Calculated properties

Within PBEsol, RbSbTe2 (R-3m, rhombohedral) is found to have an electron effective mass of 0.13 m_e. Within r2SCAN, Ir7In (Fm-3m, cubic) is found to have a V/N of 14.7 A^3/atom.